Computed values

DD-r2SCAN predicts that Ti on Hf's site next to a vacancy of O in monoclinic HfO2 in P21/c (on the O site with 4 Hf neighbours at a mean 2.20 Å, net spin 1 μB at charge -1 and 2 μB at charge -2) (remark: the host also self-traps holes; such values missed their lab check) has a vertical emission energy if radiative (hole capture at charge -2) of 4.71 eV and a vertical photoionization energy (hole release from charge -1) of 6.40 eV. DFT-r2SCAN predicts that P21/c HfO2 with 6.25% of the cations replaced by La and 6.25% by Ta (clamped to the polar phase's (001) plane at +2% biaxial strain, in its own lowest orientation, one quasi-random Hf28La2Ta2O64 cell) (remark: not checked against measurements) has an energy relative to the polar Pca21 film of -72.9 meV per formula unit. r2SCAN+rVV10 predicts that a Cl atom (bonded to Hf; one of 4 alike) of intact adsorbed HfCl4 on a-Si3N4 terminated by F (4.3 nm⁻²) and NH (4.3 nm⁻²) (coverage 0.86 per nm²) (remark: one small patch, and a learned potential made the glass; the surface is metastable, as it has a lower form) has a bond length Cl-Hf of 2.35 Å and a height above the adsorbate-free surface's top heavy atom of 1.7 Å. DFT-r2SCAN predicts that a C_As-V_As pair in gallium arsenide (net spin 1 μB at charge +1 and 0 μB at charge 0) (remark: one charge is never the lowest (negative U); one charge would lose its carrier to a band; such values missed their lab check) has a relaxation energy (charge 0, from the geometry of charge +1) of 0.63 eV. DFT-r2SCAN gives In dopant on the Si sublattice at the C core of the 90° Shockley partial on the basal plane in silicon carbide in P6_3mc, hexagonal (4H polytype, Burgers vector 1/3⟨1-100⟩, line along ⟨11-20⟩, glide plane (0001), core structure: glide set, with the single-period reconstruction, one defect per 12.3 Å of line) a distance from In to its nearest atom (at the core, charge -1) of 2.15 Å, a Löwdin charge of In (at the core, charge -1) of 0.68 e, a distance of its best site from the core's centre (charge -1) of 3.1 Å and an excess Voronoi volume of its best site in the clean core (charge -1) of 6.3 %. HSE06 on r2SCAN geometries gives an O atom (bonded to 1 Ga and 2 Zn; 3.17 Å from the defect) at an O vacancy with one H 3.9 Å away (charge -1; as H on metal; the missing O was bonded to 4 Zn; the metals nearest to the vacant site are Zn at 1.6 Å, Zn at 1.8 Å, Zn at 1.9 Å, Zn at 2.1 Å and Zn at 2.9 Å) in a-GaZnO (Ga:Zn = 1:2) (remark: such values missed their lab check; a learned potential made the glass; it may ionize in a larger cell; metals trap two of the electrons, and in HSE06 such forms are almost never as stable as charge +1) a quadrupole coupling C_Q of ¹⁷O of 3.30 MHz. DFT-r2SCAN predicts that CoAl in Pm-3m (under a constant hydrostatic tension of 2 GPa, in shear on (110) along [001], other stresses relaxed, stress and strain counted from the hydrostatic state) (remark: run without spin, though a magnetic state lies lower at the highest stress) has a true shear stress (at 21% shear strain) of 23.7 GPa, a true shear stress (at 24.5% shear strain) of 24.8 GPa, a true shear stress (at 28% shear strain) of 25.3 GPa, a true shear stress (at 31.5% shear strain) of 24.9 GPa and a true shear stress (at 35% shear strain) of 24.0 GPa. HSE06-D3(BJ)//r2SCAN+rVV10 predicts that the reaction TiCl4 → TiCl3* + Cl* (dissociative adsorption) on bare InAs film surface, (110) orientation (1.57 nm² cell) (remark: r2SCAN+rVV10 missed its lab check on barriers) has an activation barrier (from the adsorbed state) of 0.19 eV, a transition-state energy (relative to the separated reactants) of -1.12 eV, a reverse barrier of 0.29 eV and an overall barrier (largest rise from any state to a later one) of 0.19 eV. r2SCAN+rVV10//rev-vdW-DF2 predicts that Hf(MeCp)2(NH) adsorbed on Hf/N-terminated HfN(100) (remark: the same calculation in rev-vdW-DF2 missed its lab check; an adsorbate's ring lies on the surface, and has nearly left its metal) has a formation energy (against Hf(s), CH4(g), NH3(g) and H2(g)) of 9.03 eV. DFT (LDA) gives rock-salt Al0.75Sc0.25N co-doped with 8.33 at.% Mg and 8.33 at.% Hf (cation basis) (stress-free, one quasi-random Al28Sc12Hf4Mg4N48 cell) (remark: the same calculation in r2SCAN+rVV10 missed its lab check) an energy relative to the wurtzite phase of -41.1 meV per formula unit. r2SCAN+rVV10 gives the reaction O-Ga(NMe2)2* + H → O-Ga(NMe2)* + HNMe2 (ligand's removal by a hydrogen atom; following O-H* + Ga(NMe2)3 → O-Ga(NMe2)2* + HNMe2; the grafted Ga is bonded to one O and one OH of the surface) on hydroxylated α-cristobalite SiO2(101) with 4.9 single silanols per nm² (1.63 nm² cell) a zero-point correction to the adsorption energy before reaction of 0.03 eV and a zero-point correction to the reaction energy (from the separated reactants to the separated products) of 0.24 eV. LAK ΔSCF on r2SCAN geometries gives a Zr atom (bonded to 6 O at 2.03 to 2.25 Å and 1 F at 2.09 Å; bonded to the added F; 3.2 Å into the orthorhombic Hf0.5Zr0.5O2 from the electrode's outer plane that the polarization points towards) at interstitial F (2.5 Å into the orthorhombic Hf0.5Zr0.5O2 from the electrode's outer plane that the polarization points towards) in a stack of W(001)/orthorhombic Hf0.5Zr0.5O2/W(001) stack with 6.0 extra O atoms per nm² (remark: atoms' shifts narrowly missed their lab check; one small model of the interface; the stack has a lower, rebuilt form; includes a wider rearrangement of the stack; without the defect, a final state screened by an electron from the metal, up to 1 eV under the poorly screened one; a final state screened by an electron from the metal, up to 1 eV under the poorly screened one) a core-level Zr 3d binding-energy shift (relative to the same atom without the defect) of 0.18 eV. DFT-r2SCAN predicts that a Mg_In-P_In pair in indium phosphide (charge +1) (remark: such values missed their lab check, which had only other elements; one k-point can split like atoms by about 0.3 eV) has an initial-state P 2p binding-energy shift from the perfect crystal (one atom 4.1 Å from the defect's centre) of 1.13 eV, an initial-state P 2p binding-energy shift from the perfect crystal (one atom 4.3 Å from the defect's centre) of -0.30 eV, an initial-state In 3d binding-energy shift from the perfect crystal (one atom 4.6 Å from the defect's centre) of 0.44 eV and an initial-state In 3d binding-energy shift from the perfect crystal (mean over 3 atoms 5.5 Å from the defect's centre) of 0.46 eV. DFT-PBEsol gives an adsorbed W monomer at a type-B step (triangular microfacet) on Al(111) (remark: the adatom is metastable, as it's lower once it enters or rearranges the surface; the adatom is partly embedded, or the surface buckles under it) an energy at the step's foot relative to the terrace of -2.046 eV. binary-encounter-Bethe (BEB) theory on G0W0 levels//ωB97X-D3(BJ) gives gaseous Si(O)H (name: hydridooxosilicon) (remark: not checked against measurements) an electron energy at the peak of the ionization cross section of 73 eV. DFT-r2SCAN predicts that interstitial Zn diffusion in gallium phosphide (path: the lowest for long-range travel, charge 0) (remark: not checked against measurements) has a migration barrier of 1.09 eV.